First-principles data

We ran r²SCAN on Ca2Pd5Ga4 (Fmmm) and found that its net magnetic moment is 0.00 μB/atom. We ran r²SCAN on FeNiSi4 (I41/amd) and found that its net magnetic moment is 0.00 μB/atom. When MnWSb7(BF4)7F36 (Cmm2) is calculated with r²SCAN+rVV10 (remark: the magnetic order is undecided), the net magnetic moment is 0.06 μB/atom. We ran r²SCAN on IrAsS (Pca21) and found that its net magnetic moment is 0.00 μB/atom. We ran HSE on Be2ZnH6 (Ibam) and found that its net magnetic moment is 0.00 μB/atom. We ran HSE on tellurite (tellurium(IV) oxide) and found that its net magnetic moment is 0.00 μB/atom. When Ta2Ga2C (P63/mmc) is calculated with r²SCAN+rVV10, the net magnetic moment is 0.00 μB/atom. When ordered K0.5Na0.5ZnHTe (P21/m) is calculated with r²SCAN+rVV10, the net magnetic moment is 0.00 μB/atom. When Ti4Au5C3 (P-3m1) is calculated with r²SCAN, the net magnetic moment is 0.00 μB/atom. When Ca7Ta16PoO48 (Cm) is calculated with r²SCANh, the net magnetic moment is 0.00 μB/atom. When Mg3Ga10Ge3P16 (P-43n) is calculated with r²SCAN, the net magnetic moment is 0.00 μB/atom. We ran DFT-LDA on IrPd11Au4Sn13Sb3 (P3m1) and found that its net magnetic moment is 0.00 μB/atom. We ran r²SCAN on Pb8ThZr6TcO24 (R3) (remark: the magnetic order is undecided) and found that its net magnetic moment is 0.07 μB/atom. When Hf11Sn2N10 (P63/mmc) is calculated with r²SCAN, the net magnetic moment is 0.00 μB/atom. We ran r²SCAN on Ac3AlO6 (P21/c) and found that its net magnetic moment is 0.00 μB/atom. When Ge(CN2)2 (P-4n2) is calculated with r²SCAN, the net magnetic moment is 0.00 μB/atom.